Simulation summary

Au on W's site in amorphous W50Si20N30, mean over sites | RPBE on r2SCAN geometries (remark: not checked against measurements; a learned potential made the glass; only 2 sites gave a value; sites were chosen for an easy hop of the host's atom) | Em (hop into adjacent W vacancy): 0.42 eV
amorphous W4N with one W atom replaced by Hf, averaged over the different sites | PBEsol on r2SCAN geometries (remark: not checked against measurements; a learned potential made the glass; some hops don't start from their lowest state; sites were chosen for an easy hop of the host's atom) | Em (hop into adjacent W vacancy): 0.14 eV
Pd on W's site in amorphous Ru46W28N26, mean over sites | DFT (r2SCAN) (remark: not checked against measurements; a learned potential made the glass; some hops end in hardly any well; only 2 sites gave a value; sites were chosen for an easy hop of the host's atom) | Em (hop into adjacent W vacancy): 0.94 eV | excess activation energy of vacancy-mediated hopping over W's own (hop barrier difference less vacancy binding): -0.25 eV